First-principles data

formula	symmetry	functional	cell volume per atom [Å3/atom]
ordered Ge0.25Si0.75	P-4m2, No. 115	DFT (r2SCAN)	21
ZrNi2ZnAl4	I4/mmm, No. 139	DFT (r2SCAN)	14
ScNi2Al	Fm-3m, No. 225	DFT (r2SCAN)	14
GeV2O6	P4_2/mnm, No. 136	hybrid DFT (HSE06)	10